- trigonal Mo3IrPtAl3 (P3, trigonal): HSE06 formation enthalpy -0.28 eV per atom